gallium aluminum phosphide (GaAlP2) (Pmn2_1), +1.5% equibiaxial strain in (001) by PBEsol → lattice constant a 3.916 Å, lattice constant b 7.831 Å, lattice constant c 5.372 Å, density 3.199 g/cm³, mean distance to the nearest neighbour 2.370 Å, shortest distance from Al to its first shell of neighbours 2.375 Å